{"formula": "amorphous InGaZnO_x (In/Ga/Zn molar ratio 3/2/1)", "case": "In atom (with a share of the trapped electrons; neighbours O at 2.16, 2.20, 2.24, 2.32 and 2.55 Å; nearest metal In at 2.94 Å; 1.67 Å from the defect) at an O vacancy with one H 2.4 Å away (charge -1; as H on metal; the missing O was bonded to 1 In, 1 Ga and 2 Zn; the metals nearest to the vacant site are In at 1.7 Å, In at 1.9 Å, Ga at 2.5 Å, In at 2.5 Å and In at 3.4 Å)", "xc": "HSE06 on r²SCAN geometries", "remark": "such values missed their lab check, which had only other elements; a learned potential made the glass; it may ionize in a larger cell; metals trap two of the electrons, and in HSE06 such forms are almost never as stable as charge +1", "C_Q (e²qQ/h) of ¹¹⁵In [MHz]": 158, "asymmetry ηQ of the quadrupole coupling tensor": 0.76}
{"formula": "a single Ge adatom on monolayer 1T-ZrS2", "xc": "r²SCAN+rVV10", "remark": "this method missed its lab check on barriers; may depend on the cell and k-mesh", "lowest-barrier direction's hop activation energy [eV]": 0.534}
{"formula": "amorphous InGaZnO_x (In/Ga/Zn molar ratio 5/1/6)", "case": "O atom (bonded to 2 In and 1 Zn at 1.94 to 2.13 Å), defect-free, quenched sample 7", "xc": "r2SCAN meta-GGA", "remark": "such values missed their lab check; a learned potential made the glass", "¹⁷O quadrupolar coupling constant C_Q [MHz]": 4.50, "asymmetry ηQ of the quadrupole coupling tensor": 0.61}
{"formula": "Si(NHSiH3)2(NH2)-NHSiH3 + HO2⁻ (O-O intact) in aqueous solution, Si-N bond cleavage (silicon nitride cluster model)", "case": "3 further explicit waters, etchant at 1 mol/L, associative path", "xc": "ωB97M-V/SMD//B3LYP-D4", "remark": "this method missed its lab check; the change with temperature is unreliable; ωB97M-V's Si-N barriers are far below those from measured etch rates", "largest free energy barrier at 80 °C measured from the reactants or any preceding minimum [kJ/mol]": 65.7, "per-bond log10 TST rate (rate in s⁻¹) for 1 M etchant at T = 80 °C": 3.1}
{"formula": "an N vacancy near the interface of SiO2 on GaN(1-100)", "case": "0.5 Å into the GaN from interface 1", "xc": "HISS", "remark": "one site in one model; the defect moves or rebonds away from this site; includes a wider rearrangement of the stack; the same calculation in HSE06 missed its lab check", "Et − Ev (+3/+1), GaN [eV]": 2.12}
{"formula": "post-reaction complex of the ligand exchange PtHF5 + AlH3 → PtH2F4 + AlH2F in the gas phase", "case": "triplet", "xc": "ωB97X-D3(BJ)", "d(Al–F) for the bond formed by the reaction [angstrom]": 1.75, "MBO of the Al–F bond that forms in the reaction": 0.77}
{"formula": "AlAs (aluminum arsenide)", "case": "point defect Al_As, net spin 1 μB at charge -1 and 0 μB at charge -2", "xc": "HISS + one-dimensional multiphonon theory with HSE06 coupling", "remark": "other routes probably dominate; depends on where the coupling is taken; such values missed their lab check badly, and real capture can be far faster", "direct multiphonon-emission cross section for conduction-band electron capture at 300 K, q = -1 [cm²]": 4.5e-22}
{"formula": "ZrN (zirconium nitride)", "sg": "Fm-3m, No. 225", "case": "point defect Pd_Zr, rich limits set by the pure elements or spontaneous vacancies, ignoring other compounds", "xc": "r2SCAN meta-GGA", "remark": "not checked against measurements", "dissolution energy of Pd from bulk Pd (Zr-rich) [eV]": 3.86, "dissolution energy of Pd from bulk Pd (N-rich) [eV]": 1.64}
{"formula": "SiO2(101) (α-cristobalite, single SiOH: 4.9 nm⁻²)", "case": "C atom (in a molecule with no bond to the surface; bonded to 3 H and O; one of 3 alike) of intact adsorbed Si(nPr)(OMe)3, coverage 0.61 per nm²", "xc": "HSE06 ΔSCF on r²SCAN+rVV10 geometries", "remark": "not checked against measurements", "core-level C 1s binding-energy shift (relative to C bonded to 3 H and O in gaseous Si(nPr)(OMe)3, a mean over 3 such atoms) [eV]": 0.30}
{"formula": "amorphous In-Ga-Zn oxide (In:Ga:Zn = 1:1:4)", "case": "O atom (bonded to 1 Ga and 3 Zn; 3.59 Å from the defect) at an O vacancy (charge 0; the missing O was bonded to 3 Zn; nearest metals Zn at 1.6 Å, Zn at 1.7 Å, Zn at 2.1 Å, Zn at 3.0 Å and Zn at 3.0 Å)", "xc": "r2SCAN meta-GGA", "remark": "such values missed their lab check; a learned potential made the glass", "¹⁷O quadrupolar coupling constant C_Q [MHz]": 4.11, "asymmetry ηQ of the quadrupole coupling tensor": 0.48}
{"formula": "unsaturated bond on a Si atom bonded to three O atoms, close to the interface of SiO2 on Si(001)", "case": "3.1 Å into the amorphous SiO2 from interface 1, total charge 0, reaction: Si• + HF → Si-F + H", "xc": "r2SCAN meta-GGA", "remark": "one path at one site in one model; the products have a lower arrangement; only H's modes are counted, with one too many at the saddle; not checked against measurements", "zero-point energy contribution to the forward reaction barrier for hydrogen (¹H) [eV]": -0.167, "ΔZPE of the forward barrier for D [eV]": -0.118, "ZPE(transition state) − ZPE(final state) for hydrogen [eV]": 0.107, "ΔZPE of the reverse barrier with deuterium [eV]": 0.076, "zero-point energy correction to the reaction energy, with hydrogen [eV]": -0.274, "zero-point energy correction to the reaction energy, with deuterium [eV]": -0.194}
{"formula": "the reactant complex of the gas-phase oxidative addition RhCl(PF3) + PH3 → RhH(PH2)Cl(PF3)", "case": "triplet", "xc": "ωB97X-D3(BJ)", "entropy with respect to the infinitely separated reactants (298 K, 1 bar) [J/(mol K)]": -124.0, "net charge of the first reactant fragment from Hirshfeld population analysis [e]": -0.20, "summed atomic spin populations Σρ_spin of the reactant 1 fragment": 1.86}